Simulation summary

Calculations on Pt on Si's site with added H near the interface of Si4O5N2 on Si(001) (3.4 Å into the Si from interface 1) with HSE (remark: one site in one model; this method missed its lab check) yield a one third of the trace of the 195Pt hyperfine tensor A, atom with the most spin, charge state 0 of 205.6 MHz.